[rev-vdW-DF2//r2SCAN+rVV10] bare GaSb(110), etch step (*Sb)2GaF → the surface without it + GaF(g) (GaF leaving; once the site has reacted with 1 HF), 1.58 nm² cell (remark: not checked against measurements; it's only for a move to another site): ΔE_rxn before desorption of the products = 0.21 eV
[B3LYP-D4/C-PCM with no outer waters] [Ce(H2P2O7)(H2O)7]+ (solvent: water), capped square antiprismatic, doublet, ligand bound by 2 phosphoryl O, protonated at phosphoryl O ×2; ligand, in any protonation state: pyrophosphate: d_min(Ce–Ophosphoryl) = 2.473 Å, longest bond from Ce to a ligand phosphoryl O = 2.520 Å, distance from Ce to the nearest coordinated water oxygen = 2.612 Å, longest Ce–O(H2O) bond = 2.664 Å